{"compound": "hexagonal GaCo2Hf", "space_group": "P63/mmc, hexagonal", "method": "r²SCAN+rVV10", "electronic DOS in a window of about ±0.4 eV centered on the Fermi energy [states/eV per atom]": 1.105}
{"compound": "orthorhombic InPd2Sr5", "space_group": "Fmmm, orthorhombic", "system": "Ca replacing Sr (3-fold site), 1 in 20", "method": "DFT-r2SCAN", "electronic DOS in a window of about ±0.4 eV centered on the Fermi energy [states/eV per atom]": 0.503}
{"compound": "rock salt niobium monocarbide", "space_group": "Fm-3m, cubic", "system": "Mg replacing Nb, 1 in 16", "method": "HSEsol", "electronic DOS in a window of about ±0.4 eV centered on the Fermi energy [states/eV per atom]": 0.303}
{"compound": "hexagonal InMg3", "space_group": "P63/mmc, hexagonal", "system": "neutral antisite Mg on the In sublattice, 24-atom cell", "method": "PBEsol+SOC", "electronic DOS in a window of about ±0.4 eV centered on the Fermi energy [states/eV per atom]": 0.425}
{"compound": "orthorhombic pentaniobium trisilicide", "space_group": "Fmmm, orthorhombic", "method": "DFT-PBEsol", "electronic DOS in a window of about ±0.4 eV centered on the Fermi energy [states/eV per atom]": 0.427}
{"compound": "NiAgCu2Al6", "space_group": "P3m1", "system": "Fe substituting for Ni, 1 in 4", "method": "BEEF-vdW", "electronic DOS in a window of about ±0.4 eV centered on the Fermi energy [states/eV per atom]": 0.244}
{"compound": "rhombohedral Ti5Sc3N8", "space_group": "R-3m, rhombohedral", "system": "O replacing N (next to 3 Sc and 3 Ti), 12.5% O", "method": "DFT (LDA)", "electronic DOS in a window of about ±0.4 eV centered on the Fermi energy [states/eV per atom]": 0.378}
{"compound": "monoclinic Pd8CdTe6", "space_group": "Cm, monoclinic", "system": "close pair", "method": "DFT-PBEsol", "electronic DOS in a window of about ±0.4 eV centered on the Fermi energy [states/eV per atom]": 0.496}
{"compound": "tetragonal Zn4Pt2Ba", "space_group": "P42/mnm, tetragonal", "method": "r²SCAN+SOC", "electronic DOS in a window of about ±0.4 eV centered on the Fermi energy [states/eV per atom]": 0.282}
{"compound": "monoclinic Ni4PtCoFe6", "space_group": "Cm, monoclinic", "system": "neutral antisite Pt on the Ni sublattice (site 1 of 4), 36-atom cell", "method": "r²SCAN+rVV10", "electronic DOS in a window of about ±0.4 eV centered on the Fermi energy [states/eV per atom]": 0.717, "spin polarization near the Fermi level [%]": -62.91, "net spin magnetization integrated over the cell [μB]": 65.89, "largest on-site spin moment [μB]": 3.060}
{"compound": "U2Ru2Sn", "space_group": "P4/mbm", "system": "Bi substituting for Sn, 1 in 6", "method": "DFT-PBEsol", "electronic DOS in a window of about ±0.4 eV centered on the Fermi energy [states/eV per atom]": 2.087}
{"compound": "tetragonal SnZn2La5", "space_group": "I4/mcm, tetragonal", "system": "neutral La self-interstitial, 32-atom cell", "method": "HSEsol", "electronic DOS in a window of about ±0.4 eV centered on the Fermi energy [states/eV per atom]": 0.747}
{"compound": "cubic Cu7Ir", "space_group": "Fm-3m, cubic", "system": "neutral C interstitial, 32-atom cell", "method": "r²SCAN+SOC", "electronic DOS in a window of about ±0.4 eV centered on the Fermi energy [states/eV per atom]": 0.360}
{"compound": "orthorhombic FeSc3C3", "space_group": "Cmcm, orthorhombic", "system": "neutral Sc vacancy (site 1 of 2), 28-atom cell", "method": "DFT-r2SCAN", "electronic DOS in a window of about ±0.4 eV centered on the Fermi energy [states/eV per atom]": 0.417, "spin polarization near the Fermi level [%]": 7.13, "net spin magnetization integrated over the cell [μB]": 5.695, "largest on-site spin moment [μB]": 1.251}
{"compound": "CaCuSn", "space_group": "P4/nmm", "system": "Co substituting for Cu, 1 in 8", "method": "DFT-PBEsol", "electronic DOS in a window of about ±0.4 eV centered on the Fermi energy [states/eV per atom]": 0.538, "spin polarization near the Fermi level [%]": -8.11, "net spin magnetization integrated over the cell [μB]": 1.596, "largest on-site spin moment [μB]": 1.132}
{"compound": "trigonal ordered Hf2BiSb0.5P0.5", "space_group": "P-3m1, trigonal", "system": "Zr replacing Hf (3-fold site), 6.25% Zr", "method": "mTASK", "electronic DOS in a window of about ±0.4 eV centered on the Fermi energy [states/eV per atom]": 0.251}